Computed values

## CsCl-type IrLu, cell and coordinates from the r²SCAN meta-GGA
HSE06 + Boltzmann transport with a constant mean free path results
remark: the same calculation in r2SCAN missed its lab check; the mean Hall coefficient's sign depends on the scattering that is assumed
apparent carrier density 1/(e·abs(⟨R$_{H}$⟩)) at 295 K: 2.75 ×10²² cm⁻³
μ$_{Hall}$/ℓ (T = 295 K, MFP ℓ in nm): 1.04 cm²/Vs

## GaIY [P$\bar{3}$m1, no. 164], cell and coordinates from the r²SCAN meta-GGA
PBEsol + Boltzmann transport with a constant mean free path results
remark: the same calculation in r2SCAN missed its lab check; without dispersion, so weakly bound layers or chains may lie too far apart; so anisotropic that a polycrystal's value can lie far from the mean
apparent carrier density 1/(e·abs(⟨R$_{H}$⟩)) at 295 K: 0.588 ×10²² cm⁻³
μ$_{Hall}$/ℓ (T = 295 K, MFP ℓ in nm): 1.35 cm²/Vs

## Ga$_{13}$Nb$_{5}$ [Cmmm, no. 65], at the r2SCAN equilibrium geometry, lattice constants ordered c < a < b
LAK + Boltzmann transport with a constant mean free path results
remark: the same calculation in r2SCAN missed its lab check; so anisotropic that a polycrystal's value can lie far from the mean
apparent carrier density 1/(e·abs(⟨R$_{H}$⟩)) at 295 K: 0.794 ×10²² cm⁻³
μ$_{Hall}$/ℓ (T = 295 K, MFP ℓ in nm): 2.79 cm²/Vs

## AsPb$_{2}$Pd$_{3}$ [Cmc2$_{1}$, no. 36], r2SCAN-relaxed structure, c < b < a
r2SCAN + spin-orbit coupling + Boltzmann transport with a constant mean free path results
remark: the same calculation in r2SCAN missed its lab check
apparent carrier density 1/(e·abs(⟨R$_{H}$⟩)) at 295 K: 1.43 ×10²² cm⁻³
μ$_{Hall}$/ℓ (T = 295 K, MFP ℓ in nm): 1.71 cm²/Vs

## CaZn$_{2}$ [P6$_{3}$/mmc, no. 194], cell and coordinates from the r²SCAN meta-GGA
r2SCAN + Boltzmann transport with a constant mean free path results
remark: this method missed its lab check
apparent carrier density 1/(e·abs(⟨R$_{H}$⟩)) at 295 K: 3.18 ×10²² cm⁻³
μ$_{Hall}$/ℓ (T = 295 K, MFP ℓ in nm): 1.32 cm²/Vs

## Cu$_{4}$NaSb$_{2}$ [R$\bar{3}$m, no. 166], cell and coordinates from the r²SCAN meta-GGA
LAK + Boltzmann transport with a constant mean free path results
remark: the same calculation in r2SCAN missed its lab check; the mean Hall coefficient's sign depends on the scattering that is assumed; so anisotropic that a polycrystal's value can lie far from the mean; numerically unsure, as it hardly conducts in one direction
apparent carrier density 1/(e·abs(⟨R$_{H}$⟩)) at 295 K: 0.443 ×10²² cm⁻³

## CrB-type NbB [Cmcm], r2SCAN structure, axes c < a < b
PBEsol + Boltzmann transport with a constant mean free path results
remark: the same calculation in r2SCAN missed its lab check
apparent carrier density 1/(e·abs(⟨R$_{H}$⟩)) at 295 K: 1.11 ×10²² cm⁻³
μ$_{Hall}$/ℓ (T = 295 K, MFP ℓ in nm): 4.00 cm²/Vs

## NiSbZr [Pnma, no. 62], at the r2SCAN equilibrium geometry, lattice constants ordered b < a < c
PBEsol + Boltzmann transport with a constant mean free path results
remark: the same calculation in r2SCAN missed its lab check
apparent carrier density 1/(e·abs(⟨R$_{H}$⟩)) at 295 K: 1.68 ×10²² cm⁻³
μ$_{Hall}$/ℓ (T = 295 K, MFP ℓ in nm): 1.73 cm²/Vs